First-principles data

2H-cadmium(II) iodide, nanosheet, thickness of 4 layers
functional: GGA-PBE
orientationally averaged effective hole mass (harmonic average): 0.595 m_0